Calculated properties

When an O atom (bonded to 2 In, 1 Ga and 1 Zn; 3.20 Å from the defect) at an O vacancy holding one H (charge -1; as H on metal; the missing O was bonded to 2 In and 2 Zn; nearest metals In at 1.7 Å, Zn at 1.9 Å, Zn at 2.0 Å, Zn at 2.6 Å and Zn at 3.3 Å) in a-InGaZnO (In:Ga:Zn = 1:1:2) is calculated with HSE06 on r²SCAN geometries (remark: such values missed their lab check; a learned potential made the glass; it may ionize in a larger cell; metals trap two of the electrons, and in HSE06 such forms are almost never as stable as charge +1; includes a lasting rearrangement of the glass), the ¹⁷O quadrupolar coupling constant C_Q is 2.35 MHz.

When an O atom (of a hydroxyl; neighbours Ga at 1.85 Å (which has 4 O), In at 2.13 Å (5 O); H at 0.999 Å; 1.0 Å from the defect) at interstitial H (charge -1; as a hydroxyl; nearest metals Ga at 2.5 Å, Ga at 2.6 Å, Ga at 2.6 Å, In at 2.7 Å and Ga at 3.4 Å) in amorphous In-Ga-Zn oxide (In:Ga:Zn = 1:2:1) is calculated with HSE06 on r²SCAN geometries (remark: such values missed their lab check; a learned potential made the glass; metals trap two of the electrons, and in HSE06 such forms are almost never as stable as charge +1; includes a lasting rearrangement of the glass; the sign means little, as η is near 1), the ¹⁷O quadrupolar coupling constant C_Q is 5.33 MHz and the asymmetry η_Q of the quadrupole coupling tensor is 0.81.

When an O atom (bonded to 2 In and 1 Zn; 3.81 Å from the defect) at an O vacancy holding one H (charge +1; as H on metal; the missing O was bonded to 2 In and 2 Zn; nearest metals Zn at 1.8 Å, Zn at 2.0 Å, In at 2.3 Å, In at 2.6 Å and Ga at 3.4 Å) in a-InGaZnO (In:Ga:Zn = 2:1:1) is calculated with HSE06 on r²SCAN geometries (remark: such values missed their lab check; a learned potential made the glass), the ¹⁷O quadrupolar coupling constant C_Q is 2.48 MHz.

We ran DFT (r2SCAN) on an O atom (bonded to 3 In and 1 Zn; 4.00 Å from the defect) at interstitial H (charge -1; as a hydroxyl; nearest metals In at 2.6 Å, In at 2.6 Å, Ga at 2.7 Å, Ga at 2.8 Å and In at 2.8 Å) in low-density a-InGaZnO4 (ρ = 5.24 g/cm³) (remark: such values missed their lab check; a learned potential made the glass; metals trap two of the electrons, and in HSE06 such forms are almost never as stable as charge +1) and found that its ¹⁷O quadrupolar coupling constant C_Q is -2.63 MHz and its asymmetry η_Q of the quadrupole coupling tensor is 0.76.

We ran DFT (r2SCAN) on an O atom (bonded to 4 Zn; 3.94 Å from the defect) at an O vacancy (charge +2; the missing O was bonded to 4 Zn; nearest metals Zn at 1.7 Å, Zn at 2.1 Å, Zn at 2.9 Å, Zn at 2.9 Å and Zn at 3.0 Å) in amorphous ternary oxide containing indium and zinc in a mole ratio of 1 to 5 (remark: such values missed their lab check; a learned potential made the glass) and found that its ¹⁷O quadrupolar coupling constant C_Q is -2.01 MHz and its asymmetry η_Q of the quadrupole coupling tensor is 0.82.

When an O atom (bonded to 3 Ga; 3.17 Å from the defect) at an O vacancy holding one H (charge +1; as H on metal; the missing O was bonded to 1 In and 2 Ga; nearest metals Zn at 2.0 Å, In at 2.3 Å, Ga at 2.7 Å, Ga at 3.1 Å and Ga at 3.4 Å) in a-InGaZnO (In:Ga:Zn = 1:4:1) is calculated with LAK on r²SCAN geometries (remark: such values missed their lab check; a learned potential made the glass; includes a lasting rearrangement of the glass), the ¹⁷O quadrupolar coupling constant C_Q is 6.07 MHz.

We ran HSE06 on r²SCAN geometries on an O atom (bonded to 3 In at 2.07 to 2.28 Å) in amorphous ternary oxide containing indium and gallium in a mole ratio of 1 to 1 (quenched sample no. 2, free of defects) (remark: such values missed their lab check; a learned potential made the glass) and found that its ¹⁷O quadrupolar coupling constant C_Q is 4.30 MHz.

We ran LAK on r²SCAN geometries on an O atom (bonded to 2 Ga and 1 Zn; 3.62 Å from the defect) at an O vacancy holding one H (charge -1; as H on metal; the missing O was bonded to 2 Ga and 2 Zn; nearest metals Zn at 1.9 Å, Ga at 2.1 Å, Ga at 2.1 Å, Zn at 2.2 Å and Zn at 3.2 Å) in amorphous ternary oxide containing gallium and zinc in a mole ratio of 1 to 1 (remark: such values missed their lab check; a learned potential made the glass; metals trap two of the electrons, and in HSE06 such forms are almost never as stable as charge +1) and found that its ¹⁷O quadrupolar coupling constant C_Q is -4.67 MHz.

We ran DFT (r2SCAN) on an O atom (bonded to 4 Zn; 3.10 Å from the defect) at an O vacancy holding one H (charge +1; as H on metal; the missing O was bonded to 2 In and 2 Zn; nearest metals Zn at 1.9 Å, In at 2.0 Å, In at 2.2 Å, Zn at 2.4 Å and Zn at 3.0 Å) in a-InGaZnO (In:Ga:Zn = 5:1:6) (remark: such values missed their lab check; a learned potential made the glass) and found that its ¹⁷O quadrupolar coupling constant C_Q is -1.55 MHz and its asymmetry η_Q of the quadrupole coupling tensor is 0.12.

We ran LAK on r²SCAN geometries on an O atom (bonded to 1 In and 2 Zn; 1.57 Å from the defect) at interstitial H (charge +1; as a hydroxyl; nearest metals Zn at 2.2 Å, Zn at 2.3 Å, In at 2.7 Å, In at 2.7 Å and In at 2.8 Å) in amorphous In-Ga-Zn oxide (In:Ga:Zn = 4:1:1) (remark: such values missed their lab check; a learned potential made the glass; includes a lasting rearrangement of the glass) and found that its ¹⁷O quadrupolar coupling constant C_Q is -3.46 MHz.

When an O atom (bonded to 2 In, 1 Ga and 1 Zn; 3.07 Å from the defect) at an O vacancy (charge 0; the missing O was bonded to 1 Ga and 2 Zn; nearest metals Ga at 1.6 Å, Zn at 1.7 Å, Zn at 1.7 Å, Zn at 3.0 Å and Zn at 3.2 Å) in amorphous In-Ga-Zn oxide (In:Ga:Zn = 5:1:3) is calculated with LAK on r²SCAN geometries (remark: such values missed their lab check; a learned potential made the glass), the ¹⁷O quadrupolar coupling constant C_Q is 2.95 MHz.

When an O atom (bonded to 2 In, 1 Ga and 1 Zn; 2.67 Å from the defect) at interstitial H (charge -1; as a hydroxyl; nearest metals In at 2.6 Å, In at 2.7 Å, In at 2.9 Å, In at 2.9 Å and Ga at 3.2 Å) in a-InGaZnO (In:Ga:Zn = 3:2:1) is calculated with HSE06 on r²SCAN geometries (remark: such values missed their lab check; a learned potential made the glass; it may ionize in a larger cell; metals trap two of the electrons, and in HSE06 such forms are almost never as stable as charge +1), the ¹⁷O quadrupolar coupling constant C_Q is -3.19 MHz.